{"formula": "amorphous InGaZnO4 (cooled at 3 K/ps)", "case": "Zn atom (bonded to 4 O at 1.97 to 1.99 Å), defect-free, quenched sample 1", "xc": "r2SCAN", "remark": "such values missed their lab check; a learned potential made the glass", "electric quadrupole interaction constant C_Q(⁶⁷Zn) [MHz]": -17.4, "η (EFG)": 0.54}
{"formula": "α-cristobalite SiO2(101) with 4.9 Si-H per nm²", "case": "etch step (*O)3SiH + HF(g) + HF(g) → (*O)2SiHF + *OH + HF(g) (HF breaking the Si-O back bond, with a second HF as the proton's relay), 1.63 nm² surface cell", "xc": "HSE06-D3(BJ)//r²SCAN+rVV10", "vacuum-referenced energy of the slab's lowest unoccupied state after reaction and desorption of any volatile product [eV]": -0.65}